Calculations on a tetragonal InAlN2(110) slab (I-42d) (10.0 Å slab) with PBE+rVV10L yield an ionization potential of 5.4 eV.
Calculations on the (11-20) surface of Hg2STe (R3m) (6.5 Å film) with GGA-PBE yield an ionization potential of 5.3 eV.